Computed values

- (11-20) U2Co3Be surface (No. 194), spin-paired calculation: PBEsol surface energy 2.77 J/m2